DFT results

At the ωB97M-V/SMD//B3LYP-D4 level, HF₂⁻-mediated In–N bond scission in the InN model cluster InF₂(H₂O)-NHIn(OH)₂(H₂O) in water (with 3 extra explicit water molecules and 1 M etchant, route where the new group first attaches to the metal) (remark: this method missed its lab check; the metal has fewer neighbors than in many solids, so may react far more easily than its film; the metal may hold too few waters; ωB97M-V's barriers on metals are below measured ones; forms with a further bridge, which can be much lower, were left out) shows a gas-phase electronic contribution to the activation free energy at 25 °C of 0.8 kJ mol⁻¹, a continuum solvation term of the activation Gibbs energy ΔG‡ at 25 °C of 73.9 kJ mol⁻¹, a zero-point correction to the Gibbs free energy barrier at 25 °C of -3.6 kJ mol⁻¹, a thermal enthalpy term in the activation free energy at 25 °C of -3.4 kJ mol⁻¹ and a ΔG‡ − ΔH‡ at 25 °C (entropic term, −TΔS‡) of 6.8 kJ mol⁻¹.

According to ωB97M-V/SMD//B3LYP-D4, the Si(OH)₂O(SiH₂O) ring + H₂PO₄⁻ reaction (aqueous, Si-O cleavage at Si(OH)₂-O, strained SiO₂ cluster model) (associative attack at 1 molar etchant, with 3 more water molecules included explicitly) (remark: this method missed its lab check) has a gas-phase electronic contribution to the activation free energy at 25 °C of 21.8 kJ mol⁻¹, a continuum solvation term of the activation Gibbs energy ΔG‡ at 25 °C of -8.1 kJ mol⁻¹, a zero-point correction to the Gibbs free energy barrier at 25 °C of -3.2 kJ mol⁻¹, a thermal enthalpy term in the activation free energy at 25 °C of -0.4 kJ mol⁻¹ and a ΔG‡ − ΔH‡ at 25 °C (entropic term, −TΔS‡) of 0.3 kJ mol⁻¹.

According to ωB97M-V/SMD//B3LYP-D4, the breaking of the Ge-O bond in a cluster model of SiGe oxide, Ge(OH)₃-OSiH₃, on reaction with HF in the aqueous phase (associative attack at 1 molar etchant, with 2 more water molecules included explicitly) (remark: this method missed its lab check) has a gas-phase electronic contribution to the activation free energy at 25 °C of -61.6 kJ mol⁻¹, a continuum solvation term of the activation Gibbs energy ΔG‡ at 25 °C of 37.2 kJ mol⁻¹, a zero-point correction to the Gibbs free energy barrier at 25 °C of 4.9 kJ mol⁻¹, a thermal enthalpy term in the activation free energy at 25 °C of -3.5 kJ mol⁻¹ and a ΔG‡ − ΔH‡ at 25 °C (entropic term, −TΔS‡) of 59.0 kJ mol⁻¹.

At the ωB97M-V/SMD//B3LYP-D4 level, OH⁻-mediated Ta–O bond scission in the Ta₂O₅ model cluster TaO(OH)₂-OTaO(OH)₂ in water (6 additional explicit water molecules, 1 M etchant, hydrolysis) (remark: this method missed its lab check; the metal has fewer neighbors than in many solids, so may react far more easily than its film; the metal may hold too few waters; ωB97M-V's barriers on metals are below measured ones; forms with a further bridge, which can be much lower, were left out) shows a gas-phase electronic contribution to the activation free energy at 25 °C of 54.3 kJ mol⁻¹, a continuum solvation term of the activation Gibbs energy ΔG‡ at 25 °C of 0.6 kJ mol⁻¹, a zero-point correction to the Gibbs free energy barrier at 25 °C of 2.9 kJ mol⁻¹, a thermal enthalpy term in the activation free energy at 25 °C of -2.2 kJ mol⁻¹ and a ΔG‡ − ΔH‡ at 25 °C (entropic term, −TΔS‡) of 2.8 kJ mol⁻¹.